DFT results

| formula | space group | system | theory | result |
|---|---|---|---|---|
| trigonal SnTeSe | P3̄m1 | 2 + 2 superlattice | DFT-LDA | DOS near EF (about ±0.4 eV) 0.606 states/eV per atom |
| BiInAsP | R3m | 2 + 2 superlattice | GGA-PBEsol | DOS near EF (about ±0.4 eV) 0.432 states/eV per atom |
| tetragonal Mo₂CoNi | I4/mmm | - | GGA-PBEsol | DOS near EF (about ±0.4 eV) 0.930 states/eV per atom; spin polarization near EF 4.12 %; largest on-site spin moment 0.447 Bohr magnetons; E_MAE (easy axis > 0) 0.002 meV per atom; K_MCA (> 0 for an easy axis) 0.029 MJ/m³; orbital magnetic moment of the most magnetic element 0.026 Bohr magnetons |
| hexagonal LuScSe₂ | P6̄m2 | 2 + 2 superlattice | MS-PBEl | DOS near EF (about ±0.4 eV) 0.418 states/eV per atom |
| monoclinic La₂CoNiCu₂Si₄ | P2₁/m | 2 + 2 superlattice | r²SCAN | DOS near EF (about ±0.4 eV) 0.483 states/eV per atom |
| Mg2LiY | P4/mmm | 2 + 2 superlattice | GGA-PBEsol | DOS near EF (about ±0.4 eV) 0.718 states/eV per atom |
| MnFePtNi3 | Pmmm | 2 + 2 superlattice | r²SCAN | DOS near EF (about ±0.4 eV) 0.789 states/eV per atom; spin polarization near EF -47.40 %; largest on-site spin moment 3.652 Bohr magnetons |
| trigonal PdPt₂NiSiGe | P3m1 | 2 + 2 superlattice | BEEF-vdW | DOS near EF (about ±0.4 eV) 0.332 states/eV per atom |
| tetragonal BaMg₂AuCd | I4mm | - | GGA-PBEsol | DOS near EF (about ±0.4 eV) 0.642 states/eV per atom |
| tetragonal Ta₄MnP | P4/mcc | - | DFT-LDA | DOS near EF (about ±0.4 eV) 0.945 states/eV per atom |
| orthorhombic CoAgCu₄ | Amm2 | 1 + 1 superlattice | GGA-PBEsol | DOS near EF (about ±0.4 eV) 0.723 states/eV per atom; spin polarization near EF -52.23 %; largest on-site spin moment 1.485 Bohr magnetons |
| trigonal NbSeS | P3m1 | 1 + 1 superlattice | OFR2 | DOS near EF (about ±0.4 eV) 0.552 states/eV per atom |
| hexagonal molybdenum (Mo) | P6/mmm | - | vdW-DF3-opt1 | DOS near EF (about ±0.4 eV) 1.169 states/eV per atom |
| orthorhombic LaCuHgAu | Amm2 | 1 + 1 superlattice | vdW-DF-C09 | DOS near EF (about ±0.4 eV) 0.578 states/eV per atom |
| tetragonal Ir₂Ni₄Al₂C | P4/mmm | - | SCAN+rVV10 | DOS near EF (about ±0.4 eV) 0.337 states/eV per atom |
| rhombohedral W₄Cr | R3̄m | - | GGA-PBEsol | DOS near EF (about ±0.4 eV) 0.593 states/eV per atom |
| hexagonal Ti₄Ga₂GeC | P6̄m2 | 2 + 2 superlattice | MVS | DOS near EF (about ±0.4 eV) 0.597 states/eV per atom |
| V₂CSn MAX phase | - | - | GGA-PBEsol | DOS near EF (about ±0.4 eV) 0.778 states/eV per atom |
| trigonal AlAg | P3̄m1 | 4 + 4 superlattice | GGA-PBEsol | DOS near EF (about ±0.4 eV) 0.303 states/eV per atom |
| cubic Hf₂FeIr | Fm3̄m | - | GGA-PBEsol | DOS near EF (about ±0.4 eV) 0.554 states/eV per atom; spin polarization near EF 40.38 %; largest on-site spin moment 1.234 Bohr magnetons; E_MAE (easy axis > 0) 0.000 meV per atom; K_MCA (> 0 for an easy axis) 0.000 MJ/m³; orbital magnetic moment of the most magnetic element 0.020 Bohr magnetons |
| orthorhombic BaSrCu₂Si₄ | Amm2 | 1 + 1 superlattice | r2SCAN+D4 | DOS near EF (about ±0.4 eV) 0.359 states/eV per atom |
| Os8AlGa | P4/m | 1 + 1 superlattice | optPBE-vdW | DOS near EF (about ±0.4 eV) 1.010 states/eV per atom |
| tetragonal Fe₃AlGe₂ | P4/mmm | - | MS2 | DOS near EF (about ±0.4 eV) 0.517 states/eV per atom |
| hcp niobium | P6₃/mmc | - | HSE | DOS near EF (about ±0.4 eV) 1.068 states/eV per atom |